Simulation summary

According to r2SCAN+rVV10, PtTiTaSe6 [Cm] (at p = 1 GPa) has a volume of 22 Å³/atom.
According to DFT-PBEsol, PbB2SnO6 [R-3] has a bulk modulus of 118 GPa.
According to DFT-HSE06, Be2GeSiAs4 [P1] has a formation energy of -0.3 eV/atom.
At the DFT-PBEsol level, L12 TiPt3 [Pm-3m] (remark: doubtful) shows a density of states within about 0.2 eV of the Fermi level of 0.450 states/eV per atom and a mean Fermi velocity of 2.456 10⁵ m/s.
According to DFT-r2SCAN, Ni3O4 [Cmmm] (+3% biaxial strain in the (001) plane, other dimensions held) has a density of states within about 0.2 eV of the Fermi level of 0.722 states/eV per atom, an energy relative to the unstrained cell of 16.40 meV/atom and a mean in-plane stress, positive in tension of 9.298 GPa.
At the SOGGA level, Pb2SrBaTe4 [P2/m] shows a bulk modulus of 40 GPa.
According to DFT-r2SCAN, CaPd5AlGa [Cmmm] has a formation energy of -0.7 eV/atom.
According to DFT-HSE06, BeMg5S3Se3 [P3m1] has a calculated smallest direct gap of 3.862 eV.
According to DFT-r2SCAN, AlTaCo2 [P4/mmm] (with the lattice vectors of Ti2TaAl) has a net magnetic moment of 0.5 μB/atom. As measured, unstrained AlTaCo2 (L2_1, Fm-3m) has a saturation moment per atom of 0.375 μB.
At the DFT-PBEsol level, Al7P2As3Sb2 [Cm] shows a hole mass (harmonic mean over directions) of 0.303 m_e.
According to mBEEF, SnPt2S4Se2 [P3m1] (+0.75% biaxial strain in the (0001) plane) has a calculated smallest direct gap of 1.267 eV.
At the GW (G0W0@PBEsol) level, Hf2GeSiO8 [P-4m2] (+1.5% biaxial strain in the (001) plane, other dimensions held) shows a calculated smallest direct gap of 5.104 eV.
At the DFT-r2SCAN level, Ru2TaZr [P4/mmm] shows a density of states within about 0.2 eV of the Fermi level of 0.760 states/eV per atom and a mean Fermi velocity of 3.690 10⁵ m/s.
According to HSE12s, GaCo2Sc [Cmcm] (with the lattice vectors of ScPt2Ga) has a net magnetic moment of 0.8 μB/atom. In experiments on unstrained GaCo2Sc (Fm-3m), the saturation moment per atom is 0.125 μB (at 4.2 or 5 K).
According to HSE12, MgP2O6 [P-31m] (with the lattice vectors of MgAs2O6) has a calculated band gap of 6.4 eV.
According to DFT-PBEsol, Ni2Co3Y [P6/mmm] (120° magnetic order) has a mean distance to the nearest neighbour of 2.459 Å.